## scheelite-type ErVO4
HSE06 results
remark: 4f levels left out
theoretical band gap: 4.27 eV

## CeMoO4Cl [C2/m]
HSE06 results
theoretical band gap: 2.71 eV

## Ga2GeS [I-42d]
HSE06 results
theoretical band gap: 1.57 eV

## MgZnSe2 [Pmc21]
HSE06 results
theoretical band gap: 2.96 eV